Computed values

Q: What does r2SCAN meta-GGA give for a neutral Cd interstitial in defect chalcopyrite Al2CdSe4 (I-4) (35-atom cell, μi = μi(pure element))?
A: The defect formation energy is 3.4 eV.

Task: estimate the r2SCAN meta-GGA result for a neutral Li interstitial in γ-H2Mg (24-atom supercell, H-rich conditions).
Answer: defect formation energy 1.6 eV

Q: What does r2SCAN meta-GGA give for the neutral Ti vacancy (site 2 of 2) in O8Ti3Zr (C222) (36-atom cell, μi = μi(pure element)) (remark: doubtful: it includes the strain energy of another functional's geometry)?
A: The defect formation energy is 16.5 eV.

Task: estimate the DFT (PBE) result for a neutral H interstitial in fcc Cu (27-atom cell, μi = μi(pure element)) (remark: doubtful: it includes the strain energy of another functional's geometry).
Answer: defect formation energy 0.7 eV

Task: estimate the optB86b-vdW result for the neutral W vacancy in N2VW (Imm2) (32-atom cell, μi = μi(pure element)) (remark: doubtful: it includes the strain energy of another functional's geometry).
Answer: defect formation energy 0.3 eV

Q: What does SevenNet-0 (machine-learned potential) give for a neutral Ga-on-In antisite (site 1 of 2) in In2AlGaO6 (R3) (40-atom cell, from the pure elements)?
A: The defect formation energy is -0.8 eV.

Task: estimate the DFT (PBEsol) result for a neutral O interstitial in Ge2HfO8Zr (I-4) (24-atom cell, μi = μi(pure element)) (remark: doubtful: it includes the strain energy of another functional's geometry).
Answer: defect formation energy 1.7 eV

Q: What does DFT (PBEsol) give for the neutral S vacancy in hexagonal SZn (36-atom supercell, Zn-rich conditions)?
A: The defect formation energy is 2.4 eV.

Task: estimate the DFT (PBE) result for a neutral Cu interstitial in CsCl-type CsI (Pm-3m) (32-atom supercell, Cs-rich conditions).
Answer: defect formation energy 2.9 eV

Q: What does DFT (PBE) give for a neutral Al-on-Ga antisite defect (site 3 of 3) in AlGa3O6 (R3) (40-atom cell, μi = μi(pure element))?
A: The defect formation energy is -2.9 eV.

Q: What does MACE-MPA-0 (machine-learned potential) give for the neutral Nb vacancy in NbS2Se2W (P-6m2) (24-atom cell, μi = μi(pure element)) (remark: doubtful: it includes the strain energy of another functional's geometry)?
A: The defect formation energy is 4.1 eV.

Q: What does DFT (PBE) give for a neutral Ni vacancy in TiNiSi4 (R-3m) (24-atom cell, from the pure elements)?
A: The defect formation energy is 1.8 eV.

Task: estimate the MACE-MPA-0 (machine-learned potential) result for a neutral Ti-on-Co antisite in TiNbCo4 (F-43m) (24-atom cell, from the pure elements).
Answer: defect formation energy -0.1 eV

Task: estimate the rVV10 result for a neutral Re vacancy in ReAg2Cl6 (R-3) (36-atom cell, from the pure elements) (remark: not the ground state).
Answer: defect formation energy 2.0 eV

Q: What does r2SCAN meta-GGA give for the neutral Pt vacancy (next to 7 Ni, 1 Pt and 5 Si) in GeNi6Pt2Si3 (Pm) (24-atom cell, μi = μi(pure element)) (remark: doubtful: it includes the strain energy of another functional's geometry)?
A: The defect formation energy is 1.2 eV.

Q: What does r2SCAN meta-GGA give for a neutral Ta-on-Ge antisite in TaTi3Si3Ge (Pmm2) (32-atom cell, from the pure elements)?
A: The defect formation energy is 0.7 eV.

Task: estimate the PBE+D3 result for a neutral Sr interstitial in LiNSr (P4_2/mmc) (24-atom cell, μi = μi(pure element)) (remark: doubtful: it includes the strain energy of another functional's geometry).
Answer: defect formation energy 3.0 eV

Q: What does RPBE give for a neutral Sb vacancy (site 3 of 3) in Al2AsSb (P1) (24-atom cell, from the pure elements) (remark: doubtful: it includes the strain energy of another functional's geometry)?
A: The defect formation energy is 2.9 eV.

Q: What does MACE-MPA-0 (machine-learned potential) give for a neutral Si-on-Ni antisite defect in CoGeNiSi (Pmn2_1) (32-atom cell, μi = μi(pure element))?
A: The defect formation energy is 1.5 eV.

Task: estimate the DFT (PBEsol) result for a neutral Ge-on-Si antisite in GeSiN2O (Cm) (30-atom cell, from the pure elements).
Answer: defect formation energy 2.8 eV

Task: estimate the DFT (PBE) result for the neutral F vacancy (site 3 of 4) in AgF6Na5 (P2/m) (24-atom cell, μi = μi(pure element)).
Answer: defect formation energy 5.8 eV

Q: What does PET-OMat-S+D3(BJ) (machine-learned potential) give for a neutral H interstitial in CLi (Immm) (Li-rich chemical potentials, 32 atoms per supercell, biaxial ε∥ = -1.2% in (001))?
A: The defect formation energy is 0.6 eV.

Task: estimate the PET-MAD-S 1.6 (machine-learned potential) result for a neutral Cu-on-S antisite defect (next to 1 Li and 3 Zr) in CuLiS8Zr4 (I-4m2) (28-atom cell, μi = μi(pure element)).
Answer: defect formation energy 4.4 eV

Task: estimate the DFT (PBEsol) result for the neutral Pt vacancy in insizwaite (Bi2Pt) (24-atom supercell, Bi-rich conditions).
Answer: defect formation energy 0.9 eV

Task: estimate the r2SCAN meta-GGA result for the neutral Br vacancy in vacancy-ordered double perovskite Br6Rb2Te (Fm-3m) (36-atom cell, μi = μi(pure element)).
Answer: defect formation energy 1.7 eV

Q: What does r2SCAN meta-GGA give for the neutral Se vacancy (site 2 of 3) in Mg3OSe5Zn3 (R3) (24-atom cell, μi = μi(pure element)) (remark: doubtful: it includes the strain energy of another functional's geometry)?
A: The defect formation energy is 3.6 eV.

Task: estimate the PBE+D3(BJ) result for a neutral Se-on-S antisite defect (site 2 of 3) in S3SeZr2 (P3m1) (24-atom cell, μi = μi(pure element)).
Answer: defect formation energy 0.4 eV

Task: estimate the DFT (PBE) result for a neutral La vacancy in LaIrGe3 (I4mm) (25-atom cell, from the pure elements).
Answer: defect formation energy 4.0 eV

Task: estimate the rVV10 result for the neutral Sb vacancy (site 2 of 2) in Bi2GeSb2Te7 (P3m1) (36-atom cell, μi = μi(pure element)).
Answer: defect formation energy 1.8 eV

Task: estimate the SevenNet-l3i5 (machine-learned potential) result for the neutral O vacancy (next to 1 Al and 2 Ga) in Al2Ga2GeO8 (C2/m) (39-atom cell, μi = μi(pure element)).
Answer: defect formation energy 4.2 eV

Task: estimate the DFT-LDA result for a neutral S interstitial in 1T-S2Sn (Sn-rich chemical potentials, 27 atoms per supercell, biaxial ε∥ = +1% in (0001)).
Answer: defect formation energy 2.1 eV

Task: estimate the MACE-MPA-0 (machine-learned potential) result for the neutral O vacancy (next to 1 Mg and 3 Zn) in MgO2Zn (R3m) (28-atom cell, μi = μi(pure element)).
Answer: defect formation energy 4.8 eV